Simulation summary

crystal & space group & system & functional & remark & result & experiment \\
\hline
tetragonal Zn$_{2}$TeSe & I$\bar{4}$2d, tetragonal & temperature: 300 & Boltzmann equation in r2SCAN+rVV10 & - & average lattice thermal conductivity at 300 K (r2SCAN+rVV10) 11.6 W/m-K; minimum principal component of κ$_{ph}$(300 K) from the BTE at the r²SCAN level 11.47 W/m-K; lattice thermal conductivity anisotropy ratio κ$_{max}$/κ$_{min}$ at 300 K (BTE, r2SCAN) 1.02; mean phonon Γ/ω at 300 K (r2SCAN BTE) 0.95 %; relative coherence contribution to the lattice thermal conductivity at 300 K (BTE, r2SCAN) 1.68 % & - \\
trigonal PtGaSe$_{3}$ & P$\bar{3}$m1, trigonal & temperature: 300 & Boltzmann equation in r2SCAN+rVV10 & - & average lattice thermal conductivity at 300 K (r2SCAN+rVV10) 23.4 W/m-K; minimum principal component of κ$_{ph}$(300 K) from the BTE at the r²SCAN level 0.77 W/m-K; lattice thermal conductivity anisotropy ratio κ$_{max}$/κ$_{min}$ at 300 K (BTE, r2SCAN) 45.06; mean phonon Γ/ω at 300 K (r2SCAN BTE) 0.49 %; relative coherence contribution to the lattice thermal conductivity at 300 K (BTE, r2SCAN) 0.36 % & - \\
tetragonal KLiMgSiS$_{4}$ & I$\bar{4}$, tetragonal & temperature: 300 & Boltzmann equation in r2SCAN+rVV10 & - & average lattice thermal conductivity at 300 K (r2SCAN+rVV10) 2.91 W/m-K; minimum principal component of κ$_{ph}$(300 K) from the BTE at the r²SCAN level 1.88 W/m-K; lattice thermal conductivity anisotropy ratio κ$_{max}$/κ$_{min}$ at 300 K (BTE, r2SCAN) 1.82; mean phonon Γ/ω at 300 K (r2SCAN BTE) 2.20 %; relative coherence contribution to the lattice thermal conductivity at 300 K (BTE, r2SCAN) 8.00 % & - \\
tetragonal Mg$_{3}$VS$_{4}$ & I4/mmm, tetragonal & temperature: 300 & Boltzmann equation in r2SCAN+rVV10 & without scattering by spins & average lattice thermal conductivity at 300 K (r2SCAN+rVV10) 19.8 W/m-K; minimum principal component of κ$_{ph}$(300 K) from the BTE at the r²SCAN level 17.27 W/m-K; lattice thermal conductivity anisotropy ratio κ$_{max}$/κ$_{min}$ at 300 K (BTE, r2SCAN) 1.22 & - \\
cubic Ru$_{2}$NbIn & Fm$\bar{3}$m, cubic & temperature: 300 & Boltzmann equation in r2SCAN+rVV10 & without scattering by electrons & average lattice thermal conductivity at 300 K (r2SCAN+rVV10) 21.5 W/m-K; minimum principal component of κ$_{ph}$(300 K) from the BTE at the r²SCAN level 21.48 W/m-K; lattice thermal conductivity anisotropy ratio κ$_{max}$/κ$_{min}$ at 300 K (BTE, r2SCAN) 1.00 & - \\
MgAl2As2Se & Imm2 & temperature: 300 & Boltzmann equation in r2SCAN+rVV10 & - & average lattice thermal conductivity at 300 K (r2SCAN+rVV10) 28.3 W/m-K; minimum principal component of κ$_{ph}$(300 K) from the BTE at the r²SCAN level 23.67 W/m-K; lattice thermal conductivity anisotropy ratio κ$_{max}$/κ$_{min}$ at 300 K (BTE, r2SCAN) 1.43; mean phonon Γ/ω at 300 K (r2SCAN BTE) 0.54 %; relative coherence contribution to the lattice thermal conductivity at 300 K (BTE, r2SCAN) 0.18 % & - \\
CsZnP & Cmce & temperature: 300 & Boltzmann equation in r2SCAN+rVV10 & - & average lattice thermal conductivity at 300 K (r2SCAN+rVV10) 1.46 W/m-K; minimum principal component of κ$_{ph}$(300 K) from the BTE at the r²SCAN level 0.89 W/m-K; lattice thermal conductivity anisotropy ratio κ$_{max}$/κ$_{min}$ at 300 K (BTE, r2SCAN) 1.99; mean phonon Γ/ω at 300 K (r2SCAN BTE) 3.25 %; relative coherence contribution to the lattice thermal conductivity at 300 K (BTE, r2SCAN) 6.84 % & - \\
cubic GaAl$_{7}$Sb$_{8}$ & F$\bar{4}$3m, cubic & temperature: 300 & Boltzmann equation in r2SCAN+rVV10 & - & average lattice thermal conductivity at 300 K (r2SCAN+rVV10) 41.5 W/m-K; minimum principal component of κ$_{ph}$(300 K) from the BTE at the r²SCAN level 41.54 W/m-K; lattice thermal conductivity anisotropy ratio κ$_{max}$/κ$_{min}$ at 300 K (BTE, r2SCAN) 1.00; mean phonon Γ/ω at 300 K (r2SCAN BTE) 0.26 % & - \\
Y2O2Se & P63/mmc & temperature: 300 & Boltzmann equation in r2SCAN+rVV10 & - & average lattice thermal conductivity at 300 K (r2SCAN+rVV10) 16.3 W/m-K; minimum principal component of κ$_{ph}$(300 K) from the BTE at the r²SCAN level 13.07 W/m-K; lattice thermal conductivity anisotropy ratio κ$_{max}$/κ$_{min}$ at 300 K (BTE, r2SCAN) 1.37; mean phonon Γ/ω at 300 K (r2SCAN BTE) 0.98 %; relative coherence contribution to the lattice thermal conductivity at 300 K (BTE, r2SCAN) 1.10 % & - \\
orthorhombic GeS & Cmc2$_{1}$, orthorhombic & temperature: 300 & Boltzmann equation in r2SCAN+D4 & - & average lattice thermal conductivity at 300 K (r2SCAN+rVV10) 6.6 W/m-K; minimum principal component of κ$_{ph}$(300 K) from the BTE at the r²SCAN level 2.28 W/m-K; lattice thermal conductivity anisotropy ratio κ$_{max}$/κ$_{min}$ at 300 K (BTE, r2SCAN) 5.38; mean phonon Γ/ω at 300 K (r2SCAN BTE) 1.24 %; relative coherence contribution to the lattice thermal conductivity at 300 K (BTE, r2SCAN) 1.16 % & GeS (Pnma): thermal conductivity = 2 W/(m K) (single crystal, 298 K, approximate) \\
Sc2Ni2SnTe & P-4m2 & temperature: 300 & Boltzmann equation in r2SCAN+rVV10 & - & average lattice thermal conductivity at 300 K (r2SCAN+rVV10) 11.5 W/m-K; minimum principal component of κ$_{ph}$(300 K) from the BTE at the r²SCAN level 11.45 W/m-K; lattice thermal conductivity anisotropy ratio κ$_{max}$/κ$_{min}$ at 300 K (BTE, r2SCAN) 1.02; mean phonon Γ/ω at 300 K (r2SCAN BTE) 0.53 %; relative coherence contribution to the lattice thermal conductivity at 300 K (BTE, r2SCAN) 0.74 % & - \\
γ-In2Se3 & P61 & temperature: 300 & Boltzmann equation in r2SCAN+rVV10 & - & average lattice thermal conductivity at 300 K (r2SCAN+rVV10) 1.25 W/m-K; minimum principal component of κ$_{ph}$(300 K) from the BTE at the r²SCAN level 1.21 W/m-K; lattice thermal conductivity anisotropy ratio κ$_{max}$/κ$_{min}$ at 300 K (BTE, r2SCAN) 1.04; mean phonon Γ/ω at 300 K (r2SCAN BTE) 2.90 %; relative coherence contribution to the lattice thermal conductivity at 300 K (BTE, r2SCAN) 12.00 % & In2Se3 (α): thermal conductivity = 1.05 W/(m K) (300 K) \\